DFT results

crystal  space group  system  theory  remark  most negative stable charge state [e]
α-quartz SiO2  P3221  Zr on Si's site next to a vacancy of O  hybrid DFT (HSE06)  shallow levels aren't counted  -1
α-Al2O3  R-3c, rhombohedral  defect pair of interstitial H and O-site F  hybrid DFT (HSE06)  shallow levels aren't counted  -2
monoclinic HfO2  -  defect pair of interstitial O and Hf-site Si  hybrid DFT (HSE06)  some electrons of Si_Hf–O_i(-4) may be the host's own; Si_Hf–O_i(-4) may not be converged; shallow levels aren't counted  -4
GaN  -  defect pair of interstitial N and N-site As  hybrid DFT (HSE06)  As_N–N_i(-1) is lower with its parts further apart; shallow levels aren't counted  -1
monoclinic ZrO2  P21/c  Ca on Zr's site next to Si on Zr's site  hybrid DFT (HSE06)  some electrons of Ca_Zr–Si_Zr(-3) may be the host's own; shallow levels aren't counted  -3
HfZrO4  Pc  Ga on Hf's site next to Si on Hf's site, an ordered alloy  hybrid DFT (HSE06)  some electrons of Ga_Hf–Si_Hf(-3) may be the host's own; shallow levels aren't counted  -3
ZnGaInO4  P2/m, monoclinic  defect pair of Ga-site Sn and O-site N, ordered alloy structure  hybrid DFT (HSE06)  shallow levels aren't counted  0
beta-Ga2O3  C2/m  Zn on Ga's site next to Zn on Ga's site  hybrid DFT (HSE06)  shallow levels aren't counted  -2
bixbyite In2O3  -  defect pair of In-site Zn and In-site Mg  hybrid DFT (HSE06)  shallow levels aren't counted  -2
beta-Si3N4  -  defect pair of a Si-on-N antisite and N-site O  hybrid DFT (HSE06)  some electrons of O_N–Si_N(-4) may be the host's own; O_N–Si_N(-4) may not be converged; shallow levels aren't counted  -4